Computed values

monoclinic CuNCO (space group P2₁/m), (001)-plane biaxial strain: -0.75% by HSE06+D3 → longest distance from O to its first shell of neighbours 1.179 Å, strain normal to the (001) plane 0.786 %